Calculated properties

- orthorhombic GaIn₃Fe₂Mn₂ (No. 69): DFT-PBEsol (remark: not the ground state) ΔE_mix vs. P4/mmm MnFeGa₂ and P4/mmm MnFeIn₂ 49.09 meV per atom, ν_VRH 0.272, polycrystalline longitudinal sound velocity 4.362 km/s, vt (polycrystal) 2.440 km/s, Debye temperature from elastic constants 325.9 K
- Mn2Fe2InGa3 (Fmmm): MS-PBEl (remark: not the ground state; doubtful: it includes the strain energy of another functional's geometry) ΔE_mix vs. P4/mmm MnFeGa₂ and P4/mmm MnFeIn₂ 59.02 meV per atom
- orthorhombic GaInFeMn (No. 47): MS-PBEl (remark: doubtful: it includes the strain energy of another functional's geometry) ΔE_mix vs. P4/mmm MnFeGa₂ and P4/mmm MnFeIn₂ 57.40 meV per atom